Crystal, Space group, Method, Result
C26H22Bi2Br6S4, #2, r2SCAN+rVV10, minimum carbon–hydrogen bond distance d_min 1.08 Å; closest C–C contact distance 1.21 Å; minimum carbon–sulfur bond distance d_min 1.76 Å; minimum bismuth–bromine bond distance d_min 2.70 Å
CoV3O8, P1, r2SCAN+U, minimum vanadium–oxygen bond distance d_min 1.66 Å; minimum cobalt–oxygen bond distance d_min 1.92 Å